DFT results

Crystal & Space group & Case & Theory & Remark & Result & measured \\
\hline
ordered AgInSe₀.₅Te₁.₅ & C2 & - & DFT-PBEsol & - & formation enthalpy -0.3 eV per atom & - \\
Ag₂K₂GeS₄ & Fddd & (001) surface plane, 5.2 Å slab & DFT-PBEsol & - & electron affinity χ 2.6 eV & - \\
InMoO₄ & Cmmm & (010) surface plane, 10.2 Å slab & hybrid DFT (HSE06) & doubtful: the run may have ended in a false, metastable or unconverged electronic or spin state & E_vac − EF 5.0 eV & - \\
Y6ZnTe3S2 & C2/m & - & HISS & - & density of states within about 0.4 eV of the Fermi energy 0.307 states/eV per atom & - \\
ZnPbSeTe & P3m1 & 2D form, 2 layers thick & r²SCAN+D3(BJ) & - & hole eff. mass (directional harmonic avg.) 1.103 m₀ & - \\
ordered PbS₀.₂Se₀.₄Te₀.₄ & Immm & - & hybrid DFT (HSE06) & - & calculated smallest valence-to-conduction band gap at the same k-point 0.774 eV & - \\
Hf₅ScC₆ & C2/m & (010) surface plane, 4.9 Å slab & PET-OMat-S (machine-learned potential) & - & E_surf 3.5 J/m^2 & - \\
ordered GeS₁.₅Se₀.₅ & Cm & substitutional P impurity at the S site (site 2 of 3), 5.56% P substitution & optB88-vdW & - & cell spin magnetic moment 1 Bohr magnetons; largest on-site spin moment 0.330 Bohr magnetons & - \\
VTiMnS₄ & Cm & - & PBEsol+DMFT & - & largest paramagnetic-state d-shell local moment at long times 1.876 Bohr magnetons; largest unscreened (instantaneous) d-shell local moment 2.399 Bohr magnetons & - \\
Al₆Rh₅Ru & Immm & (001) surface plane, 6.3 Å slab & DFT (r2SCAN) & - & E_surf 2.2 J/m^2 & - \\
Cu₃Ag & P4/mmm & (110) surface plane, 3.8 Å slab & hybrid DFT (HSE06) & doubtful & density of states within about 0.2 eV of the Fermi energy 0.208 states/eV per atom & - \\
MoPO₄F & C2/c & - & rMS-RPBEl & - & magnetic moment 0.3 μB/atom & - \\
Al₄Bi₂O₉ & Pbam & - & hybrid DFT (HSE06) & - & calculated widest band gap in the vicinity of the Fermi level 4.197 eV; calculated energy gap between occupied and unoccupied states 4.197 eV & - \\
Ir₈Ru₃ & C2/m & - & HISS & - & density of states within about 0.4 eV of the Fermi energy 0.653 states/eV per atom & - \\
KReCl4F2 & I4/mmm & - & DFT-PBEsol & - & density of states within about 0.4 eV of the Fermi energy 0.465 states/eV per atom; DOS spin polarization near EF 94.50 %; largest on-site spin moment 1.405 Bohr magnetons & - \\
Pd₂Pt₃ & I4/mmm & - & EAM (force field) & - & lowest optical phonon frequency at Γ (imaginary shown as negative) 62.25 cm^-1 & - \\
ZnLaPO & R-3m & substitutional Al impurity at the Zn site, substituted fraction x = 1/8 & DFT (r2SCAN) & - & calculated widest band gap in the vicinity of the Fermi level 1.324 eV; calculated energy gap between occupied and unoccupied states 0.000 eV & undoped ZnLaPO (phase not stated): optical gap = 1.7 eV (direct allowed; weak absorption tail below 3 eV, assigned with bulk data and calculations, optical absorption) \\
U2CrN3 & Immm & (010) surface, 3.7 Å film & DFT-PBEsol & - & magnetic moment 1.2 μB/atom & - \\
Lu5Sn3O & Fmmm & neutral Lu vacancy (site 1 of 3), 36-atom cell & HSE03 & - & density of states within about 0.4 eV of the Fermi energy 0.379 states/eV per atom & - \\
ordered TiVGe₀.₅Si₀.₅ & P4mm & neutral vacancy on the Ti sublattice (next to 1 Ge and 4 Si), 24-atom supercell & hybrid DFT (HSE06) & - & density of states within about 0.4 eV of the Fermi energy 0.485 states/eV per atom & - \\
ordered In₀.₅Ga₀.₅As & R-3m & - & PET-MAD-S 1.6 (machine-learned potential) & - & V/N 21 Å³ per atom & - \\
Ba4NiO6 & R-3c & neutral O vacancy, 44-atom cell & r²SCAN0 & - & cell spin magnetic moment 2 Bohr magnetons; largest on-site spin moment 1.081 Bohr magnetons & - \\
AgGaS2 & I4/mcm & - & hybrid DFT (HSE06) & doubtful & n(589 nm) 2.686; k (589 nm) 0.017 & AgGaS2 (chalcopyrite, I-42d): refractive index = 2.4 (mid-infrared) \\
ZrMoO4 & I41/amd & (110) surface, 3.5 Å film & TM & doubtful: it includes the strain energy of another functional's geometry & E_surf 1.2 J/m^2 & - \\
InAl₇Pt₆Si & P1 & - & MACE-MPA-0 (machine-learned potential) & - & bulk modulus K 151 GPa & - \\
Sn₄CuAu₂Co & P3m1 & (11-20) surface plane, 10.3 Å slab & hybrid DFT (HSE06) & - & calculated bandgap 0.0 eV & - \\
Rh₃Ru & I4/mmm & neutral vacancy on the Ru sublattice, 32-atom supercell & DFT (r2SCAN) & - & density of states within about 0.4 eV of the Fermi energy 1.210 states/eV per atom & - \\
Rh₅Ti & Cmmm & - & r²SCAN+rVV10 & - & density of states within about 0.4 eV of the Fermi energy 0.965 states/eV per atom & - \\
fergusonite NbLuO₄ & C2/c & substitutional Sb impurity at the Lu site, substituted fraction x = 1/4 & hybrid DFT (HSE06) & - & calculated widest band gap in the vicinity of the Fermi level 3.450 eV; calculated energy gap between occupied and unoccupied states 3.450 eV & - \\
BaAuSn & P63/mmc & - & DFT (r2SCAN) & - & cell parameter a 4.716 angstrom; c-axis lattice parameter 10.01 angstrom & - \\
ordered W₀.₂₅Mo₀.₇₅S₀.₇₅Se₁.₂₅ & Pm & substitutional Cl impurity at the S site (site 1 of 3), substituted fraction x = 1/6 & rVV10 & - & calculated widest band gap in the vicinity of the Fermi level 0.505 eV; calculated energy gap between occupied and unoccupied states 0.000 eV & - \\
AuNi₂La₂ & Cmmm & - & r²SCAN+rVV10 & - & density of states within about 0.4 eV of the Fermi energy 0.740 states/eV per atom & - \\